transition state for the gas-phase protolysis reaction BF₂CH₃ + HF → BF₃ + CH₄, along the singlet reaction coordinate
functional: ωB97X-D3(BJ)
length of the breaking B–C bond: 1.74 Å
Mayer bond index of the breaking B···C bond: 0.82
length of the breaking H–F bond: 1.17 Å
Mayer bond index of the breaking H···F bond: 0.42
length of the forming B–F bond: 1.61 Å
MBO of the forming B–F bond: 0.58

transition state of the gas-phase ligand exchange PtH(CH3)2Cp + BH3 → PtH2(CH3)Cp + BH2CH3, along the singlet reaction coordinate
functional: ωB97X-D3(BJ)
length of the forming B–C bond: 2.22 Å
MBO of the forming B–C bond: 0.28

exchange reaction B(CH₃)₃(g) + GeH₄(g) → BH(CH₃)₂(g) + GeH₃CH₃(g)
functional: ωB97X-D3(BJ)
internuclear separation of the reacting B–C bond in the first reactant: 1.58 Å
BO_Mayer(B–C) of the reacting bond in reactant 1: 1.19
q(B) (Hirshfeld, reactant 1): 0.20 e
second reactant's reacting Ge–H bond length: 1.53 Å
MBO(Ge–H) for the reacting bond in the second reactant: 0.96
net atomic charge of Ge in the second reactant from Hirshfeld analysis: 0.24 e

intermediate of the gas-phase ligand exchange Ni(CH2CHCH2)Cp + BCl3 → NiCpCl + BCl2CH2CHCH2, singlet spin state, old bonds retained alongside the new
functional: ωB97X-D3(BJ)
separation of the boron and carbon atoms between which the reaction forms a bond: 1.61 Å
bond order (Mayer) of the B–C bond formed on going from reactants to products: 1.06